First-principles data

[r2SCAN+rVV10] methylated amorphous SiO2 (a model of SiOCH), with 2.8 Si-CH3 and 1.4 OH per nm², MoO2Cl2 adsorbed on a full inhibitor layer of bis(dimethylamino)dimethylsilane (bound by SiMe2(NMe2)2 + H* → SiC4H12N* + C2H7N; 0.7 per nm²), 1.45 nm² cell (remark: not checked against measurements; one patch of a glass that a learned potential made; the slab may have a lower form): adsorption energy for molecular (undissociated) adsorption, negative if favorable = -0.50 eV
[hybrid DFT (HSE06)] wurtzite GaN [P63mc], interstitial F next to interstitial H, charge +1, spin 1/2, about C1 symmetry, nucleus: Ga with 4 N at 1.93 to 1.96 Å, 4.32 Å from the atom with the most spin (remark: a lower, rearranged state exists; the isotropic part lacks core polarization): ⁶⁹Ga isotropic hyperfine coupling = 16.7 MHz, ⁶⁹Ga anisotropic hyperfine parameter b (A∥ = a + 2b) = 4.68 MHz
[ωB97M-V//ωB97X-D3(BJ)] the gas-phase dissociative electron attachment e⁻ + CoF3 → CoF2⁻ + F (remark: not checked against measurements): thermochemical threshold E_th(0 K) = 0.96 eV
[PBEsol on HSE06 geometries] 4H-carborundum [P6_3mc, no. 186], Mg(Si), 4H polytype, charge -1, spin 1/2, on the quasi-cubic site of Si, about Cs symmetry, nucleus: C with 4 Si at 1.88 to 1.89 Å, 2.97 Å from the atom with the most spin, mean of 2 alike (remark: a mean over unlike nuclei or directions): ¹³C isotropic hyperfine parameter a_iso = 1.68 MHz, ¹³C anisotropic hyperfine parameter b (A∥ = a + 2b) = 1.60 MHz, net spin within the atom's Voronoi cell = 0.013 electrons
[PBE0-D3(BJ)//ωB97X-D3(BJ)] gaseous ScMe, name: methylscandium (remark: not checked against measurements): IP_ad = 6.08 eV, vertical electron affinity EA_v = 0.55 eV, AEA = 0.65 eV, VDE of the anion = 0.74 eV
[optB88-vdW//rev-vdW-DF2] reaction CH2C* → CH2* + C* on Sc/Si-terminated ScSi(010) (axes c < a < b) (remark: the same calculation in rev-vdW-DF2 missed its lab check; the program warned about an electronic state): intrinsic activation energy of the surface step, from the adsorbed reactant = 1.71 eV
[r2SCAN on r2SCAN+rVV10 geometries] amorphous SiO2 network averaging 1/6 OH group per Si atom (model stoichiometry Si36O75H6), one Ne atom, at the bottleneck of one cell, in a ring of 7 Si and 7 O atoms, centered 2.01 Å from the nearest atom of the unperturbed glass, shortest contact Ne–H 2.16 Å (remark: not checked against measurements; the glass is a bond-switching model): energy barrier for permeation from the gas phase to the highest saddle point on the most favourable path through the glass = 0.59 eV, diffusion activation energy E_D (maximum along the most favourable pathway through the glass, measured from the most stable site) = 0.66 eV
[HSE06 on r2SCAN geometries] InGaZnO4 (amorphous, low density, 4.75 g/cm³), O atom (bonded to 3 In at 2.06 to 2.12 Å), no defects, quench #1 (remark: such values missed their lab check; a learned potential made the glass): ¹⁷O QCC (C_Q) = 3.91 MHz